Simulation summary

monoclinic V3Sc2O8 [C2/m]
functional: harmonic phonons in HSE06 (with PBEsol+U's Born charges)
highest phonon at Γ without the LO shift by HSE06: 728 cm⁻¹
most imaginary phonon (negative, or 0 if there is none) by HSE06: -419 cm⁻¹
lowest optical phonon at Γ (negative if imaginary) by HSE06: -419 cm⁻¹
lowest phonon among the waves that double the cell (negative if imaginary) by HSE06: -404 cm⁻¹
top of the phonon spectrum by HSE06: 777 cm⁻¹